Simulation summary

At the LAK on r2SCAN geometries level, an O atom (bonded to 3 In and 1 Zn; to 2 In and 2 Zn without the defect; 3.85 Å from the defect) at interstitial H (charge -1; as H on metal; nearest metals Zn at 1.7 Å, Zn at 1.8 Å, Zn at 1.9 Å, Ga at 3.5 Å and In at 3.5 Å) in non-crystalline In–Ga–Zn oxide with [In]:[Ga]:[Zn] = 2:1:3 (remark: such values missed their lab check; a learned potential made the glass; usually not the lowest form at this charge; includes a lasting rearrangement of the glass) shows a ¹⁷O quadrupolar coupling constant C_Q of -2.36 MHz.
According to rev-vdW-DF2, the reaction Al(CH3)* + H* → Al* + CH4* on Al/Cu-terminated θ-CuAl2(101) has a dTS(Al-C), breaking bond of 2.16 angstrom, a C-H bond length in the transition state (forming bond) of 1.52 angstrom, an imaginary frequency of the transition state (magnitude, rigid slab) of 1377 1/cm, a Bader charge on the adsorbate in the transition state (net) of 0.12 e and an E_ZPE(TS) − E_ZPE(IS) of -0.04 eV.
According to rev-vdW-DF2//r2SCAN+rVV10, the reaction GeH4(g) → GeH3* + H* (dissociative adsorption; GeH3 goes to the Ga atom and H to the P atom) at two bonded surface atoms (bare Ga and bare P) on clean GaP(110) slab (1.25 nm² cell) (remark: r2SCAN+rVV10 missed its lab check on barriers) has an activation energy Ea measured from the adsorbed state of 1.17 eV, a barrier height measured from the separated reactants of 0.82 eV, a reverse activation energy of 0.95 eV and an overall barrier height, max(Ej − Ei) over all states i and later states j of 1.17 eV.
At the r2SCAN meta-GGA level, substitutional Sb on the N site in diniobium nitride (space group P-31m) (the lowest of the inequivalent sites) shows a Bader charge on Sb of -1.10 e, a Sb site moment, m(Sb) of 0 Bohr magnetons, a relaxation volume ΔV_rel of 25.8 Å³, a closest Sb-Nb contact of 2.54 angstrom and a closest Sb-N contact of 3.15 angstrom.
According to PBEsol ΔSCF on r2SCAN+rVV10 geometries, an O atom (bonded to O, and to 2 Cu of the surface; one of 2 alike) of intact adsorbed O3 on clean Cu(100) (coverage 0.99 per nm²) (remark: not checked against measurements; at best metastable, as a reacted form is lower) has an O 1s XPS BE shift (ref. O bonded to O in O3 gas, adsorbate-free surface WF added) of -6.02 eV.
At the HSE06 on r2SCAN geometries level, an O atom (bonded to 3 In and 1 Ga; 3.18 Å from the defect) at interstitial H (charge -1; as H on metal; nearest metals Zn at 1.6 Å, In at 2.4 Å, Ga at 2.9 Å, In at 3.0 Å and In at 3.0 Å) in non-crystalline In–Ga–Zn oxide with [In]:[Ga]:[Zn] = 4:1:1 (remark: such values missed their lab check; a learned potential made the glass; usually not the lowest form at this charge) shows a ¹⁷O quadrupolar coupling constant C_Q of 2.40 MHz.
According to PBEsol ΔSCF on r2SCAN+rVV10 geometries, a surface Al atom (bonded to 3 N, and to C of the adsorbate; 1.8 Å below the adsorbate-free surface's top heavy atom) beside reacted GaMe3 (split into C2H6Ga (on Al and F) and CH3 (on Al)) on AlN(0001) surface with three F atoms per four surface Al atoms (coverage 1.00 per nm²) (remark: its lab check passed, but had no case like this; the slab has an unscreened polarization field; the slab's own field lowers the top's lines by roughly 0.55 eV against the substrate's; other products may be lower) has a ΔBE(Al 2p3/2) vs. the substrate peak of 0.43 eV.
According to r2SCAN+rVV10, Y- and V-codoped o-HfO2 (Pca2₁), Y at 9.38% and V at 9.38% of the cation sublattice (stress-free, one quasi-random Hf26Y3V3O64 cell) has an effective coordination number of oxygen of 3.0 and an average length of bonds to O of 2.077 angstrom.